Simulation summary

## K3PbMn2Cl9 in P-3m1, No. 164
r2SCAN+U+rVV10 results
nearest neighbours (Mn–Cl): 2.47 Å
nearest neighbours (Pb–Cl): 2.81 Å
nearest neighbours (K–Cl): 3.31 Å